amorphous HfO2 with 6.7 OH per nm², reaction Hf(NMe2)4 → HfC8H24N4(H)* (in which the surface's O-H bond parts, with what it took from the surface in brackets; Hf(NMe2)4 = tetrakis(dimethylamido)hafnium) at a full inhibitor layer of p-toluidine (bound by toluidine + OH* → C7H8N* + H2O; 4.2 per nm²), 1.19 nm² cell; rev-vdW-DF2//r²SCAN+rVV10 (remark: not checked against measurements; a product has no bond to the surface, and might desorb; one patch of a glass that a learned potential made; other bonds change too); reaction energy from the separated reactants to the adsorbed products: 0.62 eV
(101) surface of α-cristobalite SiO$_{2}$ with 4.9 single Si-OH groups per nm², reaction Ru(PhEt)(Et-chd) → Ru(PhEt)* + Et-chd (with further changes of bonds; Ru(PhEt)(Et-chd) = (1-ethyl-1,4-cyclohexadiene)(ethylbenzene)ruthenium), in-plane cell area 1.63 nm²; rev-vdW-DF2//r²SCAN+rVV10 (remark: not checked against measurements); annealed-surface reaction energy, separated reactants to separated products: 0.63 eV
bare TiN(100), reaction RuO4 → RuO3* + O* at a full inhibitor layer of methanethiol (bound by MeSH → CH3S* + ½ H2; 6.2 per nm²), 1.78 nm² cell; r²SCAN+rVV10 (remark: not checked against measurements; includes a rearrangement of the surface); reaction energy from the separated reactants to the adsorbed products: -5.26 eV